Simulation summary

compound & system & method & remark & result \\
\hline
Si(111), with one H on each top Si atom, then modified (H replaced by Br: 5.2 per nm²) & recoil ejection of SiBr from the surface, kick along the outward normal to the group SiBr as a whole, which has 3 Si-Si bonds to the surface and whose Si lies 2.23 Å below the highest atom, 1.15 nm² cell at 0 K & r²SCAN molecular dynamics & this method missed its lab check on differences between elements' cohesive energies; a weaker kick already tears the group apart; the threshold for a recoil of one of its atoms alone could be quite different & threshold recoil energy (at which the Si leaves as Si) 16.0 eV \\
(100) surface of TiN, initially bare, with 5.6 fluorine atoms added per square nanometer & recoil ejection of TiF from the surface, entire TiF fragment knocked perpendicularly away from the surface, initially held by 5 Ti–N bonds with its Ti atom 1.79 Å lower than the highest atom, lateral cell area 0.71 nm², 0 K & r²SCAN molecular dynamics & not checked against measurements; the threshold for a recoil of one of its atoms alone could be quite different & critical recoil energy 8.55 eV; ratio of the threshold recoil energy T$_{th}$ to the fixed-atom removal energy E$_{rem}$ 1.04 \\
Cl-terminated Si$_{0.5}$Ge$_{0.5}$(100)-(2×1) (one Cl per dimer atom) & recoil ejection of Cl from the surface, kick 50° from the outward normal at a random open azimuth to the Cl atom, which has 1 Cl-Ge bond to the surface and is outermost, 1.22 nm² cell at 0 K & r²SCAN molecular dynamics & not checked against measurements & critical recoil energy 5.08 eV; ratio of the threshold recoil energy T$_{th}$ to the fixed-atom removal energy E$_{rem}$ 1.43 \\